Compound; Space group; Case; Functional; Remark; Ionization energy [eV]
(112̄0)-oriented InBiO₃ surface; R3c; 11.7 Å thin film; DFT (LDA); -; 6.46
BaSrNCl; R3m; (11-20) surface, 3.9 Å film; DFT-PBEsol; -; 2.53
Ga3Al2P5; Imm2; (100) surface, 5.8 Å film; DFT-HSE06; -; 5.99
HfSSe; Cm; 2D sheet, 1-layer; r2SCAN+D3(BJ); -; 6.15
(112̄0)-oriented BaGeOsO₆ surface; P312; 5.2 Å thin film; vdW-DF3-opt1; -; 5.67
(100)-oriented AcOCl surface; P4/nmm; 10.5 Å thin film; DFT-r2SCAN; -; 5.27
KYO2; P63/mmc; (11-20) surface, 3.4 Å film; DFT (LDA); -; 4.27
(010)-oriented Al₅P₂As₂Sb surface; Cm; 8.0 Å thin film; optB86b-vdW; -; 5.49
K2Li2SnTe4; Fmm2; (110) surface, 17.3 Å film; DFT-PBEsol; -; 5.43
Sc2AlNbO7; Cm; (010) surface, 8.9 Å film; r2SCAN+rVV10; -; 6.69
MgBeSn2As4; I-4; (100) surface, 14.4 Å film; HISS; -; 5.10
AlAsSiS; P3m1; 2D sheet, 2-layer slab; r2SCAN+D3(BJ); doubtful; 6.00
(100)-oriented AlMg₂NaSe₄ surface; I4̄2m; 15.7 Å thin film; DFT-HSE06; -; 6.25
(001)-oriented MgSrGe surface; Pnma; 16.9 Å thin film; DFT-HSE06; -; 2.33
(010)-oriented Ga₂SSeTe surface; Cc; 6.9 Å thin film; r2SCAN-L; -; 5.45
(100)-oriented ordered Cd₀.₂Hg₀.₈Te surface; Imm2; 4.6 Å thin film; DFT-HSE06; -; 5.53
CuSbTe; Pnma; (100) surface, 12.8 Å film; HSEsol; -; 4.62
(001)-oriented pyrite-type PbO₂ surface; Pa3̄; 5.4 Å thin film; DFT (LDA); -; 7.69
(101)-oriented Sc₃GeN surface; P4/mbm; 3.5 Å thin film; HSE12+SOC; doubtful: this k-mesh is coarse for a metal; 2.96
(101̄1)-oriented ULi₆O₆ surface; R3̄m; 10.3 Å thin film; HISS+SOC; -; 6.10
(110)-oriented MnSc₂Mg₂S₆ surface; C2/m; 10.4 Å thin film; DFT-r2SCAN; -; 5.33
(010)-oriented Al₂InAsSb₂ surface; Imm2; 19.4 Å thin film; DFT-r2SCAN; -; 5.12
(010)-oriented ordered Sn₀.₇₅Ge₀.₂₅O₂ surface; Immm; 9.9 Å thin film; HSEsol; -; 8.36
HfNAt; Pmmn; 2D sheet, 1-layer; rev-vdW-DF2; -; 5.06